Calculated properties

Within rev-vdW-DF2//r2SCAN+rVV10, HfCl4 adsorbed on a full inhibitor layer of butanal (bound by butanal + H* → C4H9O*; 3.0 per nm²), less one molecule per cell, on hydroxylated m-ZrO2(-111) with 4.5 bridging OH/nm² (in-plane cell area 1.33 nm²) (remark: not checked against measurements; includes a rearrangement of the surface) is found to have an energy of molecular adsorption, with negative values meaning bound of -2.46 eV.

Within r2SCAN+rVV10, bis(cyclopentadienyl)dimethylhafnium adsorbed on a full inhibitor layer of trimethoxy(propyl)silane (bound by Si(nPr)(OMe)3 + H* → SiC5H13O2* + CH4O; 2.5 per nm²) on amorphous HfO2 with 6.7 OH per nm² (1.19 nm² cell) (remark: not checked against measurements; one patch of a glass that a learned potential made) is found to have an energy of molecular adsorption, with negative values meaning bound of -0.66 eV.